Simulation summary

Zr 3d core-level photoemission in β-ZrSi (reference: zirconium, in space group 194) was studied in DFT-r2SCAN, where its binding energy from the Fermi level equals 179.00 eV, its binding energy shift equals 0.20 eV, its initial state part of the shift equals 0.03 eV and its screening part of the shift equals 0.17 eV. Within DFT-r2SCAN, ordered W0.75Mo0.25 (space group #71) is found to have a resistivity at 300 K of 5 μΩ cm.